First-principles data

With r2SCAN, we obtain for Cu2GaAlTe4 (space group No. 82) a crystallographic density Dx of 5.57 g/cm3, an energy above the convex hull of competing phases of 1 meV per atom and a cohesion energy of 3.30 eV/atom.
Calculations on Rb2MgNiBr6 (space group No. 123) with r2SCAN+rVV10 yield a crystallographic density Dx of 4.33 g/cm3, an energy above the convex hull of competing phases of 44 meV per atom and a cohesion energy of 3.22 eV/atom.
With PBE+D3, we obtain for Ga(BH4)Cl2 (space group No. 11) a crystallographic density Dx of 1.97 g/cm3.
Calculations on Mg5Ni2O8 (space group Immm) with r2SCAN+U yield a crystallographic density Dx of 4.23 g/cm3 and an energy above the convex hull of competing phases of -2 meV per atom.